DFT results

We ran r2SCAN on HSE06 geometries on an interstitial Mn atom in zinc-blende SiGe (an ordered alloy, charge +2, spin 5/2, about Td symmetry, nucleus: Mn with 4 Si at 2.51 to 2.52 Å and 6 Ge at 2.83 Å, part of the defect and with the most spin) (remark: not checked against measurements) and found that its ⁵⁵Mn quadrupole coupling constant C$_{Q}$ is 0.00 MHz.